Calculated properties

| Formula | Space group | System | Functional | Remark | Result |
|---|---|---|---|---|---|
| AgAl3P2Se2 | P-4m2 | on the lattice of AgAl3As2Se2 | WC | doubtful | m_h* (harmonic average over directions) 0.460 m_e |
| MoSnS₄ | Cm, #8 | - | r2SCAN+rVV10 | doubtful: the gap is so narrow that the bands may be inverted | m_h* (harmonic average over directions) 0.848 m_e |
| AlB₃N₄ | Cm, #8 | - | GFN1-xTB (tight binding) | doubtful: it relaxed to a cell whose proportions differ from the given one's by over 8% | m_h* (harmonic average over directions) 1.182 m_e; VRH shear modulus G 60.95 GPa; polycrystalline Young's modulus (Hill) 158.5 GPa; isotropic Poisson ratio (VRH) 0.300; isotropic aggregate V_P 9.157 km s⁻¹ |
| zircon-type ytterbium arsenate | - | uniaxially strained by -1.5% along [001] | GGA-PBEsol | 4f levels left out | m_h* (harmonic average over directions) 2.612 m_e; strain energy E_s 2.672 meV/atom; applied uniaxial stress (σ > 0 for tension) -4.439 GPa |
| BaAl2HfO6 | R32 | - | MS1 | - | m_h* (harmonic average over directions) 1.039 m_e |
| half-Heusler IrNbGe | - | - | MN15-L | doubtful | m_h* (harmonic average over directions) 0.389 m_e |
| Al₂Ga₅InAs₈ | C2, #5 | - | GLLB-SC | - | m_h* (harmonic average over directions) 0.150 m_e |
| C12H36Cl12O6S6Tc3 | P-1 | at 3 GPa | DFT-LDA | doubtful | m_h* (harmonic average over directions) 5.138 m_e |
| C8H26Al2N4 | P-1 | - | DFT-LDA | - | m_h* (harmonic average over directions) 2.829 m_e |
| ZrHfIn₂F₁₀ | Cm, #8 | with the lattice vectors of In₂ZrTiF₁₀ | GGA-PBEsol | doubtful | m_h* (harmonic average over directions) 1.123 m_e |
| Al₂LuLaO₆ | R32, #155 | - | SCAN | - | m_h* (harmonic average over directions) 0.975 m_e |
| C₉H₇N₃OSe | P1̄, #2 | - | PBEsol+D3 | doubtful | m_h* (harmonic average over directions) 4.127 m_e |
| H₅NCl₂ | Imm2, #44 | applied [010]–[001] shear of +3.6% | r2SCAN+rVV10 | doubtful | m_h* (harmonic average over directions) 3.942 m_e |
| Sn₂ZrBaO₆ | P4mm, #99 | - | GGA-PBEsol | doubtful | m_h* (harmonic average over directions) 1.851 m_e |
| Cd₄KRbCs₂P₄ | C2/m, #12 | +2% (010) biaxial strain, out-of-plane dimension fixed | r2SCAN meta-GGA | - | m_h* (harmonic average over directions) 0.119 m_e; strain energy E_s 4.837 meV/atom; mean in-plane stress (negative in compression) 1.360 GPa |
| BiLi₂TlCl₆ | R3̄, #148 | at p = 1 GPa | r2SCAN meta-GGA | - | m_h* (harmonic average over directions) 0.739 m_e |
| Mg2Hg2ZnTe5 | I-4m2 | +2% biaxial strain in the (001) plane | vdW-DF-C09 | - | m_h* (harmonic average over directions) 0.204 m_e |
| NaC₉H₇O₇ | P1̄, #2 | -1.5% uniaxial deformation along [001], cell otherwise fixed | TASK | doubtful | m_h* (harmonic average over directions) 2.967 m_e |
| CH₄N₂Se | Pmc2₁, #26 | - | EV93 | doubtful | m_h* (harmonic average over directions) 1.319 m_e |
| LaRbSe₂ | R3̄m, #166 | - | GGA-PBEsol | - | m_h* (harmonic average over directions) 0.601 m_e |
| Ag2HfSO6 | Fm-3m | at 5 GPa | GGA-PBEsol | doubtful | m_h* (harmonic average over directions) 2.967 m_e |
| germanium diselenide (GeSe₂) | P4₁2₁2, #92 | - | mBJ | - | m_h* (harmonic average over directions) 0.858 m_e |
| CdBeSi₂As₄ | I4̄, #82 | - | GGA-PBEsol | - | m_h* (harmonic average over directions) 0.192 m_e; VRH shear modulus G 42.48 GPa; polycrystalline Young's modulus (Hill) 106.9 GPa; elastic stiffness coefficient c11 113.6 GPa; elastic stiffness coefficient c12 52.51 GPa |
| H₃GaNF₃ | Aem2, #39 | ε_biax = +1.5% in the (010) plane | GLLB-SC | doubtful | m_h* (harmonic average over directions) 6.298 m_e |
| C8H5ClP4 | P-1 | - | r2SCAN+D3(BJ) | - | m_h* (harmonic average over directions) 2.052 m_e |
| AuCsS₂ | Cmcm, #63 | - | TPSS | - | m_h* (harmonic average over directions) 1.185 m_e |
| SnPdF₆ | R3̄m, #166 | - | GGA-PBEsol | - | m_h* (harmonic average over directions) 1.755 m_e |
| HgWF6 | R-3m | - | GGA-PBEsol | - | m_h* (harmonic average over directions) 2.354 m_e |
| C₇Cl₉N | Fdd2, #43 | - | r2SCAN+D4 | doubtful | m_h* (harmonic average over directions) 2.725 m_e |
| Bi₂AcLi₂Na | P3̄m1, #164 | - | GGA-PBEsol | doubtful: the gap is so narrow that the bands may be inverted | m_h* (harmonic average over directions) 0.163 m_e |
| Sr2SiS4 | Ama2 | - | TPSS | - | m_h* (harmonic average over directions) 1.499 m_e |
| Be₅Cd₃Te₈ | R3m, #160 | - | GGA-PBEsol | - | m_h* (harmonic average over directions) 0.357 m_e |